Computed values

F3 O4 P1 Sn3 (space group #146) / DFT (r2SCAN) / electron density of states mass: 4.5 m_e / effective density of conduction states at 300 K: 2.4e+20 per cm³ / distance to the next conduction band: 0.01 eV / hole mass: 3.8 m_e / hole density of states mass: 7.1 m_e / effective density of valence states at 300 K: 4.8e+20 per cm³
Ag1 F1 O2 (space group #63) / r²SCAN+rVV10 / electron density of states mass: 7.4 m_e / effective density of conduction states at 300 K: 5.1e+20 per cm³ / distance to the next conduction band of its spin: 0.02 eV / hole mass: 4.7 m_e / hole density of states mass: 15 m_e / effective density of valence states at 300 K: 1.5e+21 per cm³
Br5 Mn1 Rb2 (space group #107) / r²SCAN+U+rVV10 / electron density of states mass: 2.9 m_e / effective density of conduction states at 300 K: 1.2e+20 per cm³ / distance to the next conduction band of its spin: 4.00 eV / distance to the conduction bottom of the other spin: 2.74 eV / hole mass: 1.7 m_e / hole density of states mass: 2.8 m_e
Cl4 F2 K2 Pa1 (space group #12) / r²SCAN+rVV10 / electron density of states mass: 11 m_e / effective density of conduction states at 300 K: 8.8e+20 per cm³ / distance to the next conduction band of its spin: 0.01 eV / distance to the conduction bottom of the other spin: 0.40 eV / hole density of states mass: 22 m_e / effective density of valence states at 300 K: 2.6e+21 per cm³
H6 Si1 Sr1 (space group #166) / DFT (r2SCAN) / electron density of states mass: 0.37 m_e / effective density of conduction states at 300 K: 5.6e+18 per cm³ / distance to the next conduction band: 2.64 eV / hole mass: 1.3 m_e / hole density of states mass: 5.0 m_e / effective density of valence states at 300 K: 2.8e+20 per cm³
Co2 Hf1 Sb2 Ti1 (space group #6) / DFT (r2SCAN) / electron density of states mass: 3.8 m_e / effective density of conduction states at 300 K: 1.9e+20 per cm³ / distance to the next conduction band: 0.00 eV / hole mass: 1.5 m_e / hole density of states mass: 4.4 m_e / effective density of valence states at 300 K: 2.3e+20 per cm³
Cr2 Fe3 O24 P6 Te1 (space group #146) / r²SCAN+U / electron density of states mass: 15 m_e / effective density of conduction states at 300 K: 1.4e+21 per cm³ / distance to the next conduction band of its spin: 0.00 eV / distance to the conduction bottom of the other spin: 1.16 eV / hole density of states mass: 18 m_e / effective density of valence states at 300 K: 1.9e+21 per cm³
K1 Pb1 Rb1 Zn1 (space group #38) / DFT (r2SCAN) / electron density of states mass: 0.47 m_e / effective density of conduction states at 300 K: 8.1e+18 per cm³ / distance to the next conduction band: 0.15 eV / hole mass: 0.99 m_e / hole density of states mass: 1.1 m_e / effective density of valence states at 300 K: 3e+19 per cm³
Bi1 Ca2 O1 Sb1 Sr2 (space group #107) / r²SCAN+rVV10 / electron density of states mass: 0.29 m_e / effective density of conduction states at 300 K: 3.9e+18 per cm³ / distance to the next conduction band: 0.81 eV / hole mass: 0.36 m_e / hole density of states mass: 0.91 m_e / effective density of valence states at 300 K: 2.2e+19 per cm³
Na3Er2SbTe6 (space group C2/m) / r²SCAN+rVV10 / electron density of states mass: 2.8 m_e / effective density of conduction states at 300 K: 1.2e+20 per cm³ / distance to the next conduction band: 0.00 eV / hole mass: 0.92 m_e / hole density of states mass: 3.1 m_e / effective density of valence states at 300 K: 1.4e+20 per cm³
Ca3 In2 O6 (space group #26) / DFT (r2SCAN) / electron density of states mass: 0.37 m_e / effective density of conduction states at 300 K: 5.8e+18 per cm³ / distance to the next conduction band: 0.54 eV / hole mass: 4.1 m_e / hole density of states mass: 6.9 m_e / effective density of valence states at 300 K: 4.5e+20 per cm³
Au1 O3 Y1 (space group #57) / DFT (r2SCAN) / electron density of states mass: 7.9 m_e / effective density of conduction states at 300 K: 5.6e+20 per cm³ / distance to the next conduction band: 0.00 eV / hole mass: 1.8 m_e / hole density of states mass: 3.9 m_e / effective density of valence states at 300 K: 1.9e+20 per cm³